{"compound": "Cu(111) (clean surface)", "system": "HfCl4 adsorbed on a full inhibitor layer of 1,2-ethanedithiol (bound by ethanedithiol → C2H5S2* + ½ H2; 6.1 per nm²), 1.48 nm² cell, gas at 10 Pa", "method": "transition-state theory on rev-vdW-DF2//r²SCAN+rVV10", "remark": "not checked against measurements; with estimated vibrations", "log10 θ_mol,eq (fractional, non-reactive) at 250 °C": -7.1}
{"compound": "non-crystalline HfO2 with 6.7 surface OH groups per square nanometer", "system": "HfCl4 adsorbed on a full inhibitor layer of acetylacetone (enol) (bound by Hacac + OH* → C5H7O2* + H2O; 3.3 per nm²), 1.19 nm² cell, gas at 10 Pa", "method": "transition-state theory on optB88-vdW//r²SCAN+rVV10", "remark": "not checked against measurements; one patch of a glass that a learned potential made; the adsorbed precursor has a lower state, perhaps behind a barrier; with estimated vibrations", "log10 θ_mol,eq (fractional, non-reactive) at 250 °C": -7.5}
{"compound": "non-crystalline SiO2 with 4.1 surface OH groups per square nanometer", "system": "(1,3-cyclohexadiene)(methylcyclopentadienyl)iridium adsorbed on a full inhibitor layer of (dimethylamino)trimethylsilane (bound by SiMe3(NMe2) + H* → SiC3H9* + C2H7N; 2.8 per nm²), less one molecule per cell,, 1.45 nm² cell, gas at 10 Pa", "method": "transition-state theory on ωB97M-V//r²SCAN+rVV10", "remark": "not checked against measurements; one patch of a glass that a learned potential made; the slab has a lower form; with estimated vibrations", "log10 θ_mol,eq (fractional, non-reactive) at 250 °C": -7.4}
{"compound": "W(110) (clean surface)", "system": "(tert-butyl)(dimethylamino)dimethylsilane adsorbed, 1.13 nm² cell, gas at 10 Pa", "method": "transition-state theory on optB88-vdW//r²SCAN+rVV10", "remark": "not checked against measurements", "log10 θ_mol,eq (fractional, non-reactive) at 250 °C": -6.6}